Calculated properties

compound	space group	functional	formation energy [eV atom⁻¹]
CaSbF5	C2/c	r2SCAN	-3.07
La4InSi3	Pmm2	r2SCAN	-0.74
Sr3TiTa4O15	Pc	r2SCAN	-3.30
Ta4NbS8	P63/mmc	r2SCAN	-1.28
Ti2FeCoIr2Ga2	P-4m2	r2SCAN	-0.66
C12H9Cl2NO4	P-1	r2SCAN+rVV10	-0.30
Ba6PtS5	C2/m	r2SCAN+rVV10	-2.15
K6Te2Se	Immm	r2SCAN+rVV10	-1.23
K4EuP2S8	Ibam	r2SCAN+rVV10	-1.27
C11H9N5O8	Cc	r2SCAN+rVV10	-0.23
BaAcAgS3	Cmcm	r2SCAN+rVV10	-1.94
Ti2WNi	P4/mmm	r2SCAN	-0.18
half-Heusler ZrRuSb	-	r2SCAN	-0.66
Ti4PdAg	P4/mmm	r2SCAN	-0.24
Y2Cu2B2CN	P4mm	r2SCAN	-0.73
Ti6Ge2Si	P-62m	r2SCAN	-0.70